Compound & Symmetry & Case & Theory & DOS within ~0.4 eV of E$_F$ [states/eV per atom] \\
\hline
Pt$_5$S$_3$Se$_6$Te & P3m1 & neutral Se-on-S antisite (SeS) (site 3 of 3), supercell size: 45 atoms & HISS & 0.163 \\